Calculated properties

Compound, System, Theory, Remark, Result
Al vacancy on Al/Ni-terminated D513 Ni2Al3(01-11), "ideal bulk truncation, energetically most favorable termination", r2SCAN, not checked against measurements; its lowest form is Ni vacancy plus Ni on Al's site; a lower form of the defect may exist; this ideal face wouldn't be stable in equilibrium, "Vineyard pre-exponential factor of the jump rate along [100] 5.9 THz; magnitude of the imaginary frequency at the saddle point, along [100] 1.7 THz"
surface vacancy V_Al on L1_2-structured Al₃Sc(100) with a mixed Al–Sc top layer, "ideal bulk truncation, energetically most favorable termination", r2SCAN, not checked against measurements; uses lower magnetic states in which it wasn't relaxed, harmonic transition state theory attempt frequency 110 THz; absolute value of the transition-state imaginary frequency 3.6 THz
Rh adatom on fcc Rh(100), without surface reconstruction, r2SCAN, not checked against measurements; may include the magnetism of the slab's underside; uses lower magnetic states in which it wasn't relaxed, harmonic transition state theory attempt frequency 2.7 THz; absolute value of the transition-state imaginary frequency 2.3 THz
Nb adatom on the Al-terminated D0_22-Al₃Nb(110) surface, "ideal bulk truncation, energetically most favorable termination", r2SCAN, not checked against measurements; its lowest form is Nb on Al's site plus Al adatom; may include the magnetism of the slab's underside; uses lower magnetic states in which it wasn't relaxed, "Vineyard pre-exponential factor of the jump rate along [1̄10] 0.81 THz; magnitude of the imaginary frequency at the saddle point, along [1̄10] 1.3 THz"
Cu vacancy on Al-terminated D513 Cu2Al3(0001), outermost atoms shifted to the lowest-energy configuration found without enlarging the as-cut cell, r2SCAN, "not checked against measurements; its lowest form is Al vacancy plus Al on Cu's site; a lower path may exist; this form of the face wouldn't be stable in equilibrium; an unusually large prefactor, for which the harmonic approximation is untested", harmonic transition state theory attempt frequency 3600 THz
Si atom adsorbed on the mixed Si–Ti termination of FeB-type TiSi(010), without surface reconstruction, r2SCAN, not checked against measurements; this ideal face wouldn't be stable in equilibrium, "Vineyard prefactor for hopping across [001] 19 THz; modulus of the imaginary normal-mode frequency at the saddle-point configuration, across [001] 1.8 THz"
atomic Si(ads) on the Si-terminated (101) plane of ThSi₂-type LaSi₂, outermost atoms shifted to the lowest-energy configuration found without enlarging the as-cut cell, r2SCAN, not checked against measurements; a lower path may exist, "Vineyard prefactor for hopping across [010] 46 THz; modulus of the imaginary normal-mode frequency at the saddle-point configuration, across [010] 4.0 THz"
vacant surface lattice site on (331)-oriented fcc Al, without surface reconstruction, r2SCAN, not checked against measurements, "Vineyard pre-exponential factor of the jump rate along [1̄10] 15 THz; magnitude of the imaginary frequency at the saddle point, along [1̄10] 2.6 THz"